Simulation summary

Formula; Symmetry; Functional; Bulk modulus K [GPa]
Al₃CrO₆; R32; r²SCAN+U; 250
AlMo5O9; P-3; r²SCAN+U; 200